Within DFT-PBEsol, anatase-type zirconium dioxide [I4₁/amd, no. 141] is found to have a theoretical E_g of 3.90 eV. In experiments on ZrO2 (phase not stated), the band gap is 5.8 eV.